First-principles data

At the PBEsol+DMFT level, P substituting for S (P_S) (site 4 of 4) in S₈TaV₂W [P6̄m2] (substituted fraction x = 1/24) shows a largest long-lived d-shell local moment in the paramagnetic state of 0.619 μB and a max. d-shell μ_inst of 1.856 μB. At the hybrid DFT (HSE06) level, the AsSZr (100) surface [Immm] (7.2 Å thick layer) (remark: doubtful: it includes the strain energy of another functional's geometry) shows a surface energy γ of 1.3 J/m^2. According to hybrid DFT (HSE06), the C₄Ge₃Si (010) surface [Cm] (9.8 Å thick layer) has a vacuum work function of 4.9 eV. At the DFT (r2SCAN) level, Cu substituting for Pd in MgPtPd2 [P4/mmm] (1 in 16) shows a unit cell dimension a of 3.939 Å, a c of 3.889 Å, a doped-site bond distance d_avg, averaged over the 12 nearest neighbours of 2.744 Å and a ΔV_atom/V_atom of -0.617 %. At the PET-OMat-S (machine-learned potential) level, Al₃C₂NTi₆ [P6₃22] shows a Hill shear modulus of 109.6 GPa, a Young's modulus (Voigt–Reuss–Hill average) of 259.2 GPa, a Γ-point frequency of the computational cell's topmost phonon branch of 667.7 1/cm, a formation energy referenced to the P63/mmc phases of Ti₂AlN and Ti₂AlC of -9.678 meV per atom, an isotropic Poisson ratio (VRH) of 0.182 and an aggregate compressional wave velocity VP of 8.305 km/s. According to MACE-MPA-0 (machine-learned potential), Mo6Co [I4/mmm] has a volume per atom of 15 Å^3/atom. According to DFT (LDA), AuSe₅Y₆ [C2/m] has a mean density of states in a window of roughly ±0.4 eV centred on EF of 0.403 states/eV per atom. At the BEEF-vdW level, the Al₄BaPt₄ (100) surface [I4/m] (8.7 Å thick layer) shows a calculated band gap of 0.0 eV.